Calculated properties

monoclinic VSn2PtS8 (P2/m, monoclinic) (under uniaxial strain of -1.2% in the [100] direction) was studied in rev-vdW-DF2, where its cell parameter a equals 6.151 Å, its unit-cell edge length b equals 3.567 Å, its lattice parameter c equals 11.18 Å, its ρ equals 5.008 g/cm^3, its ⟨d_NN⟩ equals 2.483 Å and its d_min(Sn–first shell) equals 2.554 Å.

Within DFT (PBEsol), cubic PuAl3 (Pm-3m, cubic) is found to have a cell parameter a of 4.208 Å, a ρ of 7.245 g/cm^3, a ⟨d_NN⟩ of 2.975 Å, a d_min(Al–first shell) of 2.975 Å and a d_max from Al to its first coordination shell of 2.975 Å. When it is measured, a = 4.262 Å (Cu3Au type) and the density is 6.862 g/cm³ (cubic, form stable above 1483 K, X-ray density).